LDA gives Ga3P2As (space group P3m1) an E_f of -0.39 eV per atom.
LDA predicts that In2AlSb3 (indium aluminum antimonide) (space group P3m1, #156) has a Hill-averaged shear modulus G_H of 25.39 GPa, a VRH-averaged elastic modulus E of 64.98 GPa, a stiffness matrix element C11 of 87.44 GPa, a stiffness matrix element C12 of 32.42 GPa and a stiffness matrix element C13 of 27.36 GPa.
PBE gives C2FeMnO6 (space group R-3, #148) (ε_biax = +1.5% in the (0001) plane) a maximum local spin moment of 4.220 μB, an E_strained − E_unstrained of 2.899 meV atom⁻¹ and a mean in-plane normal stress in the tension-positive convention of 3.179 GPa.
PBEsol gives RbAuSe (rubidium gold selenide) (space group Cmcm, #63) (ε_biax = +3% in the (001) plane) a theoretical lowest direct bandgap of 1.923 eV.
PET-OMat-S+D3(BJ) (machine-learned potential) gives BiSSbTe2 (space group R3m, #160) a V/N of 29.9 Å³/atom.
HSE06@PBE predicts that Ba2ZrHfO6 (barium zirconium hafnium oxide) (space group P4/mmm, #123) has a theoretical lowest direct bandgap of 5.335 eV.
r2SCAN predicts that HfOs (space group Pm-3m) (-1% biaxial strain in the (111) plane) has a theoretical band gap of 0.00 eV.
PBEsol gives BaPbSn2O6 (barium lead tin oxide) (space group P4/mmm, #123) (same cell size and shape as BaPbTi2O6) (remark: doubtful) a harmonic mean of the directional hole effective masses of 1.270 mₑ.